Simulation summary

When Rh2AgZn3 [Cmmm] is calculated with DFT-r2SCAN, the unscreened Drude plasma energy is 4.77 eV, the lowest unscreened intraband plasma energy over electric-field directions is 4.41 eV, the lowest bulk plasmon energy is 12.93 eV, the −ε′/ε″ (633 nm) is 0.17, the α_s (opaque sample) is 42 % and the visible light transmission (VLT) through a 10 nm film is 27 %.
We ran DFT-r2SCAN on CuLaSn₃ [Cmmm] and found that its unscreened Drude plasma energy is 3.20 eV, its lowest unscreened intraband plasma energy over electric-field directions is 2.05 eV, its lowest bulk plasmon energy is 12.86 eV, its −ε′/ε″ (633 nm) is 0.00, its α_s (opaque sample) is 38 % and its visible light transmission (VLT) through a 10 nm film is 22 %.
When La2Ni3AuGa4 [P-4m2] is calculated with DFT-r2SCAN, the unscreened Drude plasma energy is 4.27 eV, the lowest unscreened intraband plasma energy over electric-field directions is 3.16 eV, the lowest bulk plasmon energy is 13.06 eV, the −ε′/ε″ (633 nm) is 0.41, the α_s (opaque sample) is 37 % and the visible light transmission (VLT) through a 10 nm film is 33 %.
We ran r2SCAN+rVV10 on Bi₁₂Ir₄Sr [Im-3] and found that its unscreened Drude plasma energy is 2.42 eV, its lowest bulk plasmon energy is 14.65 eV, its α_s (opaque sample) is 43 %, its visible light transmission (VLT) through a 10 nm film is 15 % and its mean interband ε″ (800–2500 nm) is 27.
We ran r2SCAN+rVV10 on La6GeSi2Br3 [C2/m] and found that its unscreened Drude plasma energy is 3.40 eV, its lowest unscreened intraband plasma energy over electric-field directions is 2.85 eV, its lowest bulk plasmon energy is 1.11 eV, its width of the transparency window above the plasmon is 0.00 eV, its α_s (opaque sample) is 62 % and its visible light transmission (VLT) through a 10 nm film is 50 %.
We ran r2SCAN+rVV10 on mitrofanovite Pt₃Te₄ [R-3m] and found that its unscreened Drude plasma energy is 4.47 eV, its lowest unscreened intraband plasma energy over electric-field directions is 3.08 eV, its lowest bulk plasmon energy is 19.56 eV, its −ε′/ε″ (633 nm) is 0.27, its α_s (opaque sample) is 35 % and its visible light transmission (VLT) through a 10 nm film is 19 %.
When AuSi₃Y [P2/m] is calculated with DFT-r2SCAN, the unscreened Drude plasma energy is 3.62 eV, the lowest unscreened intraband plasma energy over electric-field directions is 2.17 eV, the lowest bulk plasmon energy is 16.11 eV, the α_s (opaque sample) is 45 %, the visible light transmission (VLT) through a 10 nm film is 21 % and the bandwidth of hyperbolic dispersion is 0.00 eV.
When GaInMg [F-43m] is calculated with DFT-r2SCAN, the unscreened Drude plasma energy is 4.53 eV, the lowest bulk plasmon energy is 12.29 eV, the α_s (opaque sample) is 39 %, the visible light transmission (VLT) through a 10 nm film is 7 % and the mean interband ε″ (800–2500 nm) is 21.
When Sc4ZnAl3 [R-3m] is calculated with DFT-r2SCAN, the unscreened Drude plasma energy is 3.51 eV, the lowest unscreened intraband plasma energy over electric-field directions is 3.45 eV, the lowest bulk plasmon energy is 14.24 eV, the −ε′/ε″ (633 nm) is 0.02, the α_s (opaque sample) is 45 % and the visible light transmission (VLT) through a 10 nm film is 19 %.
When Sr2PtZn4Ge3 [P-4m2] is calculated with DFT-r2SCAN, the unscreened Drude plasma energy is 3.98 eV, the lowest unscreened intraband plasma energy over electric-field directions is 2.61 eV, the lowest bulk plasmon energy is 13.11 eV, the α_s (opaque sample) is 45 %, the visible light transmission (VLT) through a 10 nm film is 24 % and the bandwidth of hyperbolic dispersion is 0.00 eV.
We ran DFT-r2SCAN on GaNi₄Zn [C2/m] and found that its unscreened Drude plasma energy is 5.26 eV, its lowest unscreened intraband plasma energy over electric-field directions is 5.00 eV, its lowest bulk plasmon energy is 16.23 eV, its −ε′/ε″ (633 nm) is 0.51, its α_s (opaque sample) is 37 % and its visible light transmission (VLT) through a 10 nm film is 34 %.
We ran r2SCAN+rVV10 on GeLa₄S₂Te [P2/m] and found that its unscreened Drude plasma energy is 3.31 eV, its lowest unscreened intraband plasma energy over electric-field directions is 2.95 eV, its lowest bulk plasmon energy is 11.08 eV, its α_s (opaque sample) is 62 %, its visible light transmission (VLT) through a 10 nm film is 56 % and its bandwidth of hyperbolic dispersion is 0.00 eV.